DFT results

NiCu2In (P4/mmm), neutral Cu-on-Ni antisite, 32-atom cell, from the pure elements by HSE06 hybrid DFT (remark: doubtful: it includes the strain energy of another functional's geometry) => E_f 0.20 eV
CoAg4Al3 (R3m, no. 160), neutral V_Co center, 32-atom supercell, elemental reference states by SevenNet-l3i5 (machine-learned potential) => E_f 1.10 eV
Ga6P2As3Sb (Pmm2, no. 25), neutral Sb_P center, 24-atom supercell, elemental reference states by TM (remark: doubtful: it includes the strain energy of another functional's geometry) => E_f 0.74 eV
Ir2AuZn3 (Cmmm, no. 65), neutral Au_Ir center, 24-atom supercell, elemental reference states by PET-MAD-S 1.6 (machine-learned potential) => E_f 0.07 eV
MgRh2Si (Fm-3m, no. 225), neutral Si_Mg center, 32-atom supercell, elemental reference states by PET-MAD-S 1.6 (machine-learned potential) => E_f 0.23 eV
MoCrC (P3m1, no. 156), neutral V_Cr center, 27-atom supercell, elemental reference states by DFT-LDA (remark: doubtful: it includes the strain energy of another functional's geometry) => E_f 3.06 eV
YAgAl2 (C2/m), neutral Y vacancy (20-fold site), 36-atom cell, from the pure elements by r2SCAN meta-GGA => E_f 3.23 eV
MnPt7Ge2Bi2 (I4/mmm, no. 139), neutral N_i center, 24-atom supercell, elemental reference states by BEEF-vdW (remark: doubtful: it includes the strain energy of another functional's geometry) => E_f 2.06 eV
BaAg12 (C2/m, no. 12), neutral V_Ag center (site 1 of 3), supercell of 26 atoms, under barium-rich conditions by GGA-PBEsol => E_f 0.92 eV
Mg3ZrCu4 (R-3m, no. 166), neutral V_Mg center (8-fold site), 32-atom supercell, elemental reference states by r2SCAN meta-GGA => E_f 2.05 eV
Fe2CoNi3 (Cmmm), neutral Co-on-Ni antisite (next to 2 Co, 6 Fe and 4 Ni), 36-atom cell, from the pure elements by r2SCAN meta-GGA => E_f 0.15 eV
RbVBr3 (P6_3/mmc, no. 194), neutral Vac_Rb center, 30-atom supercell, elemental reference states by r2SCAN meta-GGA => E_f 2.74 eV